DFT results

With DFT-r2SCAN, we obtain for CrLiNaO4 (No. 74) (remark: without LO-TO splitting) a highest phonon wavenumber at q = 0 (without LO–TO splitting) of 917 1/cm.
Calculations on O3RbRe (No. 221) with linear response in PBEsol yield an electron-phonon coupling constant λ of 0.19.
With phonons alone in PBEsol, at 300 K, we obtain for LiRh2Ru2 (No. 166) an electron MFP at room temperature of 9.3 nm.
With DFT-r2SCAN, we obtain for CoIr2Sn3Zr3 (No. 189) a mean atomic volume of 18.6 Å3/atom.
With DFT-HSE06, we obtain for As3BGa2O12 (No. 82) a computed min. direct gap of 5.85 eV, a calculated density of 3.59 g/cm3 and an energy relative to the most stable decomposition products of 26 meV per atom.
Calculations on Si2V (No. 70) with DFT-r2SCAN yield a net magnetization of 0.00 Bohr magnetons per atom.
Calculations on Ti4Nb2O13 (C2/c) with DFT-HSE06 yield a computed electronic band gap of 3.64 eV.
With DFT-r2SCAN, we obtain for LiNaSb2Sn2 (No. 164) a calculated density of 4.70 g/cm3, an energy relative to the most stable decomposition products of 69 meV per atom, an E_coh of 2.64 eV per atom and a N(EF) of 0.05 per eV per atom.